DFT results

## Ba2ZrRuO6 (Fm-3m)
DFT-PBE results
magnetic moment: 0.20 μB/atom

## spinel nickel orthogermanate
DFT-PBEsol results
remark: doubtful
magnetic moment: 0.00 μB/atom

## RhCo (P-6m2), (11-20) surface, 5.2 Å film
DFT-PBEsol results
magnetic moment: 1.42 μB/atom

## RuMnO4 (Cmmm)
DFT-PBE results
remark: doubtful
magnetic moment: 0.26 μB/atom

## Fe3SSe2 (P3m1)
PBE+D3(BJ) results
magnetic moment: 0.69 μB/atom

## VTaTe4 (P2/m)
HSEsol results
magnetic moment: 0.30 μB/atom

## Fe3Co2 (Fmmm), (010) surface, 6.0 Å film
DFT-PBEsol results
remark: doubtful
magnetic moment: 2.32 μB/atom

## NiAs-type chromium(II) telluride (P63/mmc)
DFT-PBEsol results
magnetic moment: 1.76 μB/atom
lab value: saturation moment per atom = 1.23 μB (B8_1 (NiAs type), given as 2S)

## MnZnS2 (P4/mmm)
DFT-HSE06 results
magnetic moment: 1.24 μB/atom

## Au, (110) film, about 9 Å thick, with Ni for the outermost Au
DFT-PBEsol results
magnetic moment: 0.20 μB/atom

## TiReFeCo (P4mm), (110) surface plane, 6.2 Å thick film
DFT (LDA) results
remark: doubtful
magnetic moment: 0.42 μB/atom

## IrCo2Ni (Pmmm)
DFT-PBE results
remark: not the ground state
magnetic moment: 1.02 μB/atom